Crystal; Symmetry; Case; Method; Average DOS within approximately ±0.4 eV of the Fermi level [states/eV per atom]; DOS spin polarization near EF [%]; max. atomic spin moment ms [μB]
MnSnNi6; P4/mmm; (2,2) superlattice; MS-PBEl; 0.651; -11.57; 3.501